DFT results

Formula	Symmetry	Functional	Result
SrGeBi	Cmcm	r²SCAN+rVV10	unscreened free-carrier plasma energy ħω_p 3.78 eV; smallest principal value of unscreened ħω_p 2.72 eV; lowest volume plasmon energy E$_{p}$ 12.35 eV; −Re(ε)/Im(ε) at a wavelength of 633 nm 0.29; total solar absorptance of an opaque surface 42 %; daylight transmittance of a 10 nm film 38 %
Sc$_{4}$BiSb$_{2}$As	P2/m	HSE06	computed SOC-corrected band gap 0.00 eV
AgCu$_{2}$TeO$_{6}$	C2/c	r²SCAN	ΔH$_{f}$ -0.67 eV per atom
Rh$_{2}$NiGa	P4/mmm	r²SCAN	compression modulus 219 GPa
Rb$_{3}$Cd$_{2}$MnF$_{9}$	P$\bar{3}$m1	r²SCAN+U	mean atomic volume 16.5 Å³ per atom
VI$_{3}$	C2/c	r²SCAN+U+rVV10 shifted to the HSE06 gap	refractive index n at 24° from [100] (λ = 589 nm) 2.50; real part of the refractive index for E ∥ b at 589 nm 2.66; n (λ = 589 nm, E at 25° to c) 2.87
C$_{12}$H$_{22}$O$_{4}$Pb	P$\bar{1}$	r²SCAN+rVV10	shear elastic modulus 6.7 GPa; elastic modulus 17.3 GPa; Poisson's ratio (μ) 0.29; density 2.19 g/cc; B 13.1 GPa; A$_{U}$ 2.0
NiAu$_{2}$AlO$_{6}$	C2/c	HSE06	computed bandgap energy 2.31 eV